Compound & Symmetry & Case & Functional & Remark & Result \\
\hline
sinoite (Si2N2O) & - & nearest-neighbor N_{O}–N_{O} pair, charge 0, atom: N with 1 N at 1.57 Å and 2 Si at 1.75 to 1.76 Å, part of the defect & HSE06 ΔSCF on r2SCAN geometries & such values missed their lab check & binding-energy shift of the N 1s photoemission peak from its position in the defect-free material 0.68 eV \\
wurtzite GaN & - & point defect In_{Ga}, charge 0, atom: N with 3 Ga at 1.93 Å and 1 In at 2.11 Å, 2.1 Å from the defect & r2SCAN ΔSCF & such values missed their lab check & binding-energy shift of the N 1s photoemission peak from its position in the defect-free material -0.17 eV; initial-state contribution to the N 1s core-level shift relative to the perfect crystal -0.13 eV; final-state relaxation contribution to the N 1s BE shift from the perfect-lattice value -0.04 eV \\
Ru(0001) surface with a monolayer of hydrogen adsorbed at fcc hollow sites & - & N atom (bonded to H, and to 3 Ru of the surface) of intact adsorbed NH, at a coverage of 0.99/nm² & PBEsol ΔSCF on r2SCAN+rVV10 geometries & not checked against measurements; at best metastable, as a reacted form is lower; a bond of the surface opens & N 1s binding energy shift relative to N bonded to 3 H in gas-phase NH3, with the work function of the adsorbate-free surface added -2.78 eV \\
(111)-oriented CoSi2 with a bare surface ending in the atomic planes Si, Co, Si & - & N atom (bonded to H, C and Si, and to Si of the surface) of intact adsorbed SiH2(NHtBu)2, at a coverage of 0.91/nm² & RPBE ΔSCF on r2SCAN+rVV10 geometries & not checked against measurements; at best metastable, as a reacted form is lower & core-level N 1s binding-energy shift (relative to N bonded to H, C and Si in gaseous SiH2(NHtBu)2, after adding the adsorbate-free surface's work function) 0.74 eV \\
wurtzite AlN & P63mc & O on N's site, charge +1, atom: N with 4 Al at 1.87 to 1.91 Å, 3.1 Å from the defect & HSE06 ΔSCF on r2SCAN geometries & such values missed their lab check & binding-energy shift of the N 1s photoemission peak from its position in the defect-free material 0.61 eV \\
diamond cubic Si & - & nearest-neighbor Ge_{Si}–N_{Si} pair, charge +1, atom: N with 3 Si at 1.97 Å and 1 Ge at 2.34 Å, part of the defect & HSE06 ΔSCF on r2SCAN geometries & such values missed their lab check; one k-point can split like atoms by about 0.3 eV & N 1s core-level shift with respect to N_Si in the -1 charge state 1.88 eV \\
clean (111) surface of rhodium & - & N atom (bonded to N, and to 2 Rh of the surface) of intact adsorbed N2O, at a coverage of 1.01/nm² & PBEsol ΔSCF on r2SCAN+rVV10 geometries & not checked against measurements; at best metastable, as a reacted form is lower & N 1s core-electron binding energy shift (ΔCEBE) from N-bound N in N2O vapor, vacuum-referenced by adding the adsorbate-free surface's work function -5.50 eV \\
beta-Si3N4 & - & nearest-neighbor C_{N}–C_{Si} pair, charge +3, on the N site with 3 Si at 1.73 to 1.74 Å, atom: N with 1 C at 1.32 Å and 2 Si at 1.78 to 1.95 Å, 1.3 Å from the defect & r2SCAN ΔSCF & such values missed their lab check; less sure, as charge may have moved towards the hole & N 1s XPS chemical shift vs. the equivalent site in the defect-free crystal 3.42 eV; N 1s BE shift referenced to the mean over N sites in the pristine host 3.53 eV; final-state contribution to the N 1s core-level shift relative to the same site in the perfect crystal -0.64 eV \\
Si3N4 on the polar faces of Al0.25Ga0.75N & - & N atom (bonded to 1 H at 1.02 Å, 1 Al at 1.92 Å and 2 Ga at 1.94 to 1.97 Å; 3.5 Å from the defect's centre; 0.8 Å into the Al0.25Ga0.75N from the interface at the N face (000-1) of Al0.25Ga0.75N) at an N vacancy (charge +3; 2.3 Å into the amorphous Si3N4 from the interface at the N face (000-1) of Al0.25Ga0.75N) in a stack & r2SCAN ΔSCF on HSE06 geometries & atoms' shifts narrowly missed their lab check; one small model of the interface; includes a wider rearrangement of the stack & N 1s CLS vs. the same atom with the defect absent 0.76 eV \\
a-HfO2 with OH coverage of 6.7 nm⁻² & - & N atom (bonded to 2 C and Zr; one of 2 alike) of intact adsorbed Zr(NMe2)4, at a coverage of 0.84/nm² & PBEsol ΔSCF on r2SCAN+rVV10 geometries & not checked against measurements; one small patch, and a learned potential made the glass; at best metastable, as a reacted form is lower; a bond of the surface opens & ΔBE(N 1s) relative to N bound to 2 C and Zr in Zr(NMe2)4(g) -0.70 eV \\
a-SiO2 with OH coverage of 4.1 nm⁻² & - & N atom (in C6H6N; bonded to H and C, and to Si of the surface) of the adsorbed product of the step OH* + aniline → NHPh* + H2O, at a coverage of 0.69/nm² & PBEsol ΔSCF on r2SCAN+rVV10 geometries & not checked against measurements; one small patch, and a learned potential made the glass; the surface is metastable, as it has a lower form; the product may have lower forms & N 1s binding energy shift relative to N bonded to 2 H and C in gas-phase aniline -0.69 eV \\
bare MgO(100) surface & - & N atom (bonded to 2 C and Hf, and to Mg of the surface; N-C 1.46 Å, N-Hf 2.07 Å, N-surface Mg 2.42 Å) of intact adsorbed Hf(NMe2)4, at a coverage of 0.71/nm² & r2SCAN ΔSCF on r2SCAN+rVV10 geometries & not checked against measurements & N 1s ΔBE (ref.: N bound to 2 C and 1 Hf in gaseous Hf[N(CH3)2]4) -0.17 eV; N 1s BE shift due to initial-state effects, relative to N with bonds to 2 C and Hf in Hf(NMe2)4 vapor 0.69 eV; screening contribution ΔE_scr to the N 1s XPS shift from N with 2 C and one Hf as nearest neighbours in Hf(NMe2)4 vapour -0.86 eV \\